Simulation summary

With HSE, we obtain for orthorhombic NiGe ((001) biaxial strain, ε∥ = -3%, ε⊥ = 0) a DOS within ~0.2 eV of EF of 0.191 states/eV per atom, an E_strain of 30.36 meV per atom and a mean biaxial stress (tension positive) of -13.27 GPa.
With RS-DDH+SOC, we obtain for Hf3Pt2SSe9 (P3m1, trigonal) (-0.5% uniaxial strain parallel to [1-100]) a calculated Eg (direct) of 1.389 eV.
With DFT-LDA, we obtain for BaPdZnIn (R3m, rhombohedral) a DOS within ~0.2 eV of EF of 0.570 states/eV per atom and a mean Fermi velocity ⟨vF⟩ of 4.637 10⁵ m/s.
Calculations on ordered CdS0.25Se0.25Te0.5 (I-42m, tetragonal) with PET-MAD-S 1.6 (machine-learned potential) (remark: without LO-TO splitting) yield a highest optical phonon frequency at Γ of 240 cm-1.
Calculations on ordered Sc0.75Al0.25N (Pm-3m, cubic) with GGA-PBEsol (remark: without LO-TO splitting) yield a highest optical phonon frequency at Γ of 560 cm-1.
Calculations on LaYRu2Si2 (P4mm, tetragonal) with r²SCAN yield a phonon-limited basal-plane resistivity at room temperature of 93.89 μΩ cm, a phonon-induced electrical resistivity in the c direction at room temperature of 60.32 μΩ cm, a λep of 0.487 and an electron mean free path at room temperature of 2.621 nm.
With PET-OMAD-S+D3(BJ) (machine-learned potential), we obtain for In3NP2 (C222) an enthalpy of formation of -0.03 eV/atom.
With r²SCAN, we obtain for Na2LiSbSe4 (I-4) a me* of 0.81 m_0.
Calculations on HfNb2 (Cmcm, orthorhombic) (in the TiNb2 lattice) with HSE yield a calculated band-gap energy of 0.00 eV.
With SCAN, we obtain for ordered Sc0.5Al0.5N (P-4m2, tetragonal) ((001) biaxial strain, ε = -2%) an E_strain of 5.895 meV per atom and a mean biaxial stress (tension positive) of -4.011 GPa.
Calculations on ZnSiAs2 (I-42d, tetragonal) (in the ZnSiP2 lattice) with r²SCAN yield a calculated Eg (direct) of 1.124 eV. In experiments on unstrained ZnSiAs2 (chalcopyrite, I-42d), the smallest direct gap is 2.13 eV (300 K, A transition, pseudodirect material).
Calculations on In2SbGaAlAs5 (Cm) (+4.5% uniaxial strain along [001], other dimensions held) with SevenNet-0 (machine-learned potential) yield an E_strain of 10.04 meV per atom and an axial stress under uniaxial loading (tensile positive) of 2.459 GPa.
Calculations on MoIrPt (I4mm, tetragonal) with rSCAN yield a calculated band-gap energy of 0.00 eV.
Calculations on NaPS2 (C2/c, monoclinic) (in the NaAsS2 lattice) with r²SCAN yield a calculated Eg (direct) of 0.922 eV.
With GGA-PBEsol, we obtain for MgSiAs2 (Pna21, orthorhombic) a hole conductivity effective mass (directional harmonic mean) of 0.288 m_0, a VRH shear modulus G of 26.60 GPa, an isotropic Young's modulus in the Voigt–Reuss–Hill (VRH) scheme of 69.79 GPa, a Poisson's ratio (Voigt–Reuss–Hill average) of 0.312 and a speed of sound (longitudinal, polycrystalline) of 5.211 km s⁻¹.
With HSE, we obtain for rock-salt RbCl (Fm-3m) a calculated band-gap energy of 6.17 eV. When RbCl (Fm-3m) is measured, the band gap is 8.2 eV (NaCl type).
Calculations on Sr3SiO (Imma, orthorhombic) with rMGGAC yield a me* of 0.18 m_0.
With AM05, we obtain for Co2PdPt5 (I4/mmm) (+1.2% uniaxial strain along [001]) a magnetic moment per atom of 0.74 μ_B/atom.
Calculations on Sn2F3Br (Cmcm) with rVV10 yield a mean atomic volume of 21.5 Å³/atom.
Calculations on ZrTiCoPd (P4mm) with DFT-LDA yield a DOS within ~0.4 eV of EF of 0.912 states/eV per atom.
Calculations on Au3InSb (P-6m2, hexagonal) with vdW-DF3-opt1 yield a mean atomic volume of 22.1 Å³/atom.
Calculations on Nb3Cu2 (I4/mmm, tetragonal) (4 GPa) with r2SCAN+rVV10 yield a mean atomic volume of 15.2 Å³/atom.
Calculations on Li7O2Cl3 (I4/mmm, tetragonal) (6 GPa) with HSE yield a calculated band-gap energy of 6.91 eV.
Calculations on SrPbHf2O6 (Imm2, orthorhombic) (+2% [001] uniaxial strain, lateral dimensions fixed) with GGA-PBEsol yield an E_strain of 4.822 meV per atom and an axial stress under uniaxial loading (tensile positive) of 5.463 GPa.